{"formula": "the gas-phase dissociative ionization e⁻ + Si(vinyl)Cl2 → Si(vinyl)Cl⁺ + Cl + 2 e⁻", "xc": "B2GP-PLYP-D3(BJ)//ωB97X-D3(BJ)", "remark": "not checked against measurements", "thermochemical threshold at 0 K [eV]": 11.65}
{"formula": "CH2CCH2/δ-Ni2Si(100) (Ni-terminated, axes b < a < c)", "xc": "r2SCAN+rVV10//rev-vdW-DF2", "remark": "the same calculation in rev-vdW-DF2 missed its lab check", "energy of adsorption (negative = exothermic) [eV]": -1.97, "energy of formation from CH4(g) and H2(g) [eV]": 3.23}